Simulation summary

When C13H12Cl2N2OZn (space group P-1) is calculated with MS0 (remark: doubtful), the directionally averaged hole effective mass (harmonic mean) is 7.237 mₑ. We ran r2SCAN+D3(BJ) on V2Se3 (space group C2/m) (+1.6% uniaxial strain along [010]) and found that its distance from selenium to the furthest atom in its first coordination sphere is 2.567 Å and its mean lateral strain ε_lat is -0.309 %. We ran r2SCAN+rVV10 on alpha-krypton(II) fluoride (space group I4/mmm) (at 2 GPa) and found that its volume per atom is 15.9 Å3/atom. When Sr2LuO3F (space group P4/nmm) is calculated with r2SCAN meta-GGA, the electron band mass is 0.44 mₑ. We ran optPBE-vdW on W3Mo3Pt2 (space group P-4m2) (-2.4% biaxial strain in the (001) plane) and found that its calculated energy band gap is 0.00 eV. When MnGa2Al6 (space group P-62m) is calculated with r2SCAN meta-GGA (remark: doubtful), the density of electronic states g(E) within roughly 0.2 eV on either side of the Fermi level is 0.298 states/eV per atom. We ran rVV10 on Ge2H4O2SSe (space group Pc) and found that its volume per atom is 14.8 Å3/atom. We ran HSE06 hybrid DFT on Y4S3O4 (space group Amm2) and found that its a-axis lattice constant is 8.136 Å, its cell parameter along the b axis is 3.763 Å, its lattice parameter c is 12.06 Å, its mass per unit volume is 4.641 g/cm3, its avg. NN distance rNN is 2.262 Å and its shortest Y–neighbor distance in the first coordination shell is 2.186 Å.